Calculated properties

1. a-Al2O3/a-InGaZn4O7 stack, Al atom (bonded to 3 O at 1.77 to 1.79 Å and 1 N at 1.78 Å; bonded to the added N; 5.1 Å into the amorphous Al2O3 from the interface) at an O vacancy with added N (charge -1; 5.3 Å into the amorphous Al2O3 from the interface) in a stack: HSE (remark: one small model of the interface) intrinsic-atomic-orbital (IAO) charge of Al (ground state) 1.29 e
2. a-Al2O3/a-SiO2 stack, Al atom (bonded to 1 H at 1.69 Å and 4 O at 1.82 to 1.92 Å; bonded to the added H; 0.3 Å into the amorphous Al2O3 from the interface) at an O vacancy with added 2 H (charge +2; 1.8 Å into the amorphous Al2O3 from the interface) in a stack: HSE (remark: one small model of the interface; includes a wider rearrangement of the stack) intrinsic-atomic-orbital (IAO) charge of Al (ground state) 1.22 e